First-principles data

Crystal & System & Method & Remark & Result \\
\hline
ZrSiO4 in non-crystalline form & one N2 molecule, at one cell's bottleneck, in a ring of 3 Zr, 4 Si and 7 O atoms, centred 1.59 Å from the nearest atom of the undisturbed glass, closest contact N to O 2.41 Å & r2SCAN on r2SCAN+rVV10 geometries & not checked against measurements; a learned potential made the glass & barrier to permeation (highest point of the easiest path through the glass, relative to the free gas) 2.88 eV; barrier to diffusion (highest point of the easiest path through the glass, relative to the lowest site) 2.79 eV \\
amorphous In-Ga-Zn-O (In:Ga:Zn = 4:1:1) & In atom (bonded to 6 O; 2.80 Å from the defect) at interstitial H (charge -1; as a hydroxyl; nearest metals Zn at 2.5 Å, In at 2.5 Å, In at 2.7 Å, In at 2.8 Å and In at 3.0 Å) & DFT (r2SCAN) & such values missed their lab check, which had only other elements; a learned potential made the glass; metals trap two of the electrons, and in HSE06 such forms are almost never as stable as charge +1; includes a lasting rearrangement of the glass & quadrupole coupling C_Q of ¹¹⁵In -166 MHz; field-gradient asymmetry η 0.43 \\